Computed values

Crystal, Space group, Case, Functional, Remark, Result, experiment
LaGaN2, P3121, -3.6% uniaxial strain along [0001], mBJ, doubtful, hole effective mass (harmonic mean over directions) 1.652 m_e, -
NaAs3O4Br2, Amm2, -, DFT (LDA), -, volume per atom 15 Å3/atom, -
Ge5CdSe4Te2, "Pmm2, no. 25", -, PET-OMAD-S (machine-learned potential), without LO-TO splitting, highest-frequency Γ mode without LO–TO splitting 144 cm-1, -
ordered Hf1.5Ti2.5Zn, "Amm2, no. 38", -, rMS-RPBEl, doubtful: it includes the strain energy of another functional's geometry, ΔE_f -0.1 eV per atom, -
Ti4BC, "Imma, no. 74", at 16 gigapascals, DFT (r2SCAN), -, cell length a 5.940 angstrom; unit-cell edge length b 6.012 angstrom; lattice parameter c 8.491 angstrom; calculated density 4.694 g cm⁻³; ⟨d_NN⟩ 2.085 angstrom; shortest Ti–neighbor distance in the first coordination shell 2.076 angstrom, -
NaHgS, "C2/m, no. 12", -, DFT (r2SCAN), -, ΔE_f -0.7 eV per atom, -
Ni5GaP, P4/mmm, -, HSEsol, -, calculated energy gap 0.0 eV, -
titanium (Ti), "Fd-3m, no. 227", -, PBEsol+DMFT, -, largest local d moment surviving at long times in the paramagnet 0.873 μ_B; largest instantaneous d-electron local moment 1.808 μ_B; mass enhancement m*/m 1.550, -
Ca2RuIrO6, "C2/m, no. 12", -, r2SCAN+SOC, -, total magnetic moment per atom 0.2 μ_B/atom, -
SnGe3O8, C2/m, -2% uniaxial strain along [100], DFT-PBEsol, -, volume per atom 10 Å3/atom, -
MgLa2Li3Al4, "P-4m2, no. 115", -, hybrid DFT (HSE06), without LO-TO splitting, highest-frequency Γ mode without LO–TO splitting 432 cm-1, -
MgSiAsP, P1, P1 order with 58% unlike pairs, SCAN, -, ΔE_f -0.5 eV per atom, -
Sc2GaF9, "P-3m1, no. 164", uniaxially strained by -3.6% along [0001], HSE06+BSE, -, binding energy of the lowest Q = 0 exciton 2.644 eV; photon energy of the first optically allowed exciton resonance 6.522 eV; refractive index at λ = 589 nm from the Bethe–Salpeter equation 1.511, -
CH2ClI, "Pna2_1, no. 33", at 4 gigapascals, rVV10, without LO-TO splitting, highest-frequency Γ mode without LO–TO splitting 3140 cm-1, -
Mg2SnSiN4, I-4, -4.5% biaxial strain in the (001) plane, GW (G₀W₀@r2SCAN), -, calculated min. direct gap 4.102 eV, -
Hf2IrSi2, "P4/mbm, no. 127", applied [100]–[001] shear of +1.5%, MS-B86bl, -, density of states N(E) averaged over approximately E_F ± 0.2 eV 0.401 states/eV per atom, -
Sr2ZrNbO6, "C2/m, no. 12", -, hybrid DFT (HSE06), -, volume per atom 13 Å3/atom, -
VRhCoIr, "Pmmm, no. 47", +1.6% (001) biaxial strain, DFT-PBEsol, -, density of states N(E) averaged over approximately E_F ± 0.2 eV 0.674 states/eV per atom; avg. Fermi velocity v_F 3.876 10⁵ m/s; strain-induced change in total energy 10.13 meV/atom; mean in-plane stress σ_∥ (positive = tensile) 7.814 GPa, -
CsCl-type uranium monoarsenide, -, -, DFT (r2SCAN), doubtful, incompressibility 104 GPa, "bulk modulus = 121.6 GPa (8-coordinate, high-pressure phase)"
Tl2FeFCl3, "Immm, no. 71", -, hybrid DFT (HSE06), not the ground state, volume per atom 25 Å3/atom, -
Sc4PdPtAl2, Pmm2, -, DFT-PBEsol, -, density of states N(E) averaged over approximately E_F ± 0.2 eV 0.852 states/eV per atom, -
NbRu4Al, F-43m, -, RPA@r2SCAN, -, ΔE_f 0.0 eV per atom, -
MnNi7, "Fm-3m, no. 225", at 16 gigapascals, PBEsol+SOC, -, total magnetic moment per atom 0.9 μ_B/atom, -
hexagonal pentatitanium trisilicide, -, -, AM05, -, density of states N(E) averaged over approximately E_F ± 0.4 eV 0.692 states/eV per atom, -